{"compound": "reconstructed bare β-Si3N4(0001) after substitution of Br for N (4.0 N sites per nm², 3 Br per site)", "system": "1.50 nm² cell", "method": "r2SCAN+rVV10", "remark": "a rebuilt layer, which a real surface needn't reach", "initial mean Bader charge of surface Si later bonded to 1 added Br [e]": 3.14, "mean Bader charge of surface Si bonded to 1 added Br, after modification [e]": 3.10, "average backbond length to N before the modification for surface Si bound to 1 of the added Br (intact backbonds only) [angstrom]": 1.766, "average backbond length to N after the modification for surface Si bound to 1 of the added Br (intact backbonds only) [angstrom]": 1.720}